Computed values

Crystal, Symmetry, System, Method, Remark, Result, measured
SnHfSe₂Te₂, -, "2D form, biaxial strain ε_∥ = -1%", DFT-PBE, doubtful, work function 5.17 eV, -
CaF2-type CoSi₂, -, (001) in-plane biaxial strain of -2%, rSCAN, -, calculated band gap 0.00 eV, -
NbCrN₂, P4/mmm, -, DFT-PBEsol, -, lattice constant a 3.026 Å; lattice constant c 4.219 Å; density 7.432 g/cm³; mean distance to the nearest neighbour 2.109 Å, -
CsPbCl2Br, P4/mmm, -, PET-OMAD-S+D3(BJ) (machine-learned potential), without LO-TO splitting, highest zone-center phonon frequency 157 cm-1, -
GaAgPtLi, F-43m, -, PET-OMAD-S (machine-learned potential), -, formation energy -0.42 eV/atom, -
γ-CuI, F-43m, pressurized to 8 GPa, hybrid DFT (HSE06), -, calculated smallest direct gap 3.019 eV, "CuI (sphalerite, F-43m) at ambient pressure: band gap = 3.06 eV (298 K)"
anatase TiO₂, -, pressurized to 8 GPa, DFT-PBE, -, change in volume -4.330 %, -
Cs2AgBiBr6, Fm-3m, "-2.25% uniaxial strain along [111], other dimensions held", GLLB-SC, doubtful, mean electron effective mass 0.29 m_e, -
Cd7SSe3Te3, Cm, -, DFT (r2SCAN), -, density of states within about 0.4 eV of the Fermi level 0.260 states/eV per atom, -
Zn₂Y, Fd-3m, at the lattice parameters of HfZn₂, rev-vdW-DF2, -, calculated band gap 0.00 eV, -
Ga₆InP₂Sb₅, R3m, -, PBE+D3, -, formation energy -0.18 eV/atom, -
In2Al3PSb4, R3m, -, DFT-PBE, doubtful, density of states within about 0.2 eV of the Fermi level 0.038 states/eV per atom, -
Co₃IrSi₄, R3, (0001) in-plane biaxial strain of -3%, MACE-MPA-0 (machine-learned potential), -, "energy relative to the unstrained cell 29.42 meV/atom; mean in-plane stress, positive in tension -14.31 GPa", -
rock-salt NbC, Fm-3m, +0.8% biaxial strain in the (001) plane, SevenNet-0 (machine-learned potential), -, "energy relative to the unstrained cell 2.825 meV/atom; mean in-plane stress, positive in tension 4.903 GPa", -
GaInCdSe₄, I-4, (110) in-plane biaxial strain of -4.5%, DFT (r2SCAN), -, "hole mass (harmonic mean over directions) 0.294 m_e; energy relative to the unstrained cell 28.48 meV/atom; mean in-plane stress, positive in tension -3.747 GPa", -
ordered Ga₀.₅Al₀.₅As₀.₅Sb₀.₅, P3m1, (0001) in-plane biaxial strain of -2%, optB88-vdW, -, volume 26.1 Å³/atom, -